First-principles data

formula & symmetry & case & functional & result \\
\hline
monoclinic Ni2FeTe4 & C2/m, monoclinic & under biaxial strain of -0.5% in the (100) plane & PET-OMat-S (machine-learned potential) & energy relative to the unstrained cell 0.400 meV/atom; mean in-plane stress, positive in tension -0.648 GPa \\
delafossite YCuO2 & R-3m & +1.2% biaxial strain in the (10-10) plane & DFT-r2SCAN & energy relative to the unstrained cell 3.341 meV/atom; mean in-plane stress, positive in tension 3.035 GPa \\
hexagonal W3Se2Te4 & P-6m2, hexagonal & under biaxial strain of +2% in the (0001) plane & rev-vdW-DF2 & energy relative to the unstrained cell 9.892 meV/atom; mean in-plane stress, positive in tension 3.167 GPa \\
Cu2HgSiO4 & Pmn21 & -2.25% uniaxial strain along [010] & optB88-vdW & energy relative to the unstrained cell 1.219 meV/atom; uniaxial stress, positive in tension -1.300 GPa \\
orthorhombic ordered InP0.2As0.8 & Imm2, orthorhombic & under biaxial strain of +0.75% in the (100) plane & DFT-PBEsol & energy relative to the unstrained cell 0.851 meV/atom; mean in-plane stress, positive in tension 0.841 GPa \\
cubic BiHgSrNa & F-43m, cubic & under biaxial strain of -1.5% in the (001) plane & DFT-r2SCAN & energy relative to the unstrained cell 3.057 meV/atom; mean in-plane stress, positive in tension -1.022 GPa \\
Nb12InAl3 & Pmmm & +0.75% uniaxial strain along [010] & DFT-r2SCAN & energy relative to the unstrained cell 0.334 meV/atom; uniaxial stress, positive in tension 1.356 GPa \\
monoclinic ordered CdSnP0.5Sb1.5 & C2, monoclinic & +2.4% equibiaxial strain in (001), other strain components zero & SOGGA & energy relative to the unstrained cell 11.19 meV/atom; mean in-plane stress, positive in tension 2.368 GPa \\
Ru2PtPdNi4 & Pmm2 & +1% biaxial strain in the (010) plane & PET-OMAD-S (machine-learned potential) & energy relative to the unstrained cell 2.291 meV/atom; mean in-plane stress, positive in tension 2.940 GPa \\
tetragonal ordered Hg0.4Zn0.6Te & I-4m2, tetragonal & under biaxial strain of -1.5% in the (001) plane & SevenNet-l3i5 (machine-learned potential) & energy relative to the unstrained cell 1.901 meV/atom; mean in-plane stress, positive in tension -0.630 GPa \\
orthorhombic calcium scandate & Pnma, orthorhombic & uniaxial strain ∥ [010]: +1.5% & PET-OMAD-S (machine-learned potential) & energy relative to the unstrained cell 2.311 meV/atom; uniaxial stress, positive in tension 4.279 GPa \\
cubic Mn4MoTi & F-43m, cubic & under biaxial strain of -1.6% in the (001) plane & DFT-r2SCAN & energy relative to the unstrained cell 4.465 meV/atom; mean in-plane stress, positive in tension -3.608 GPa \\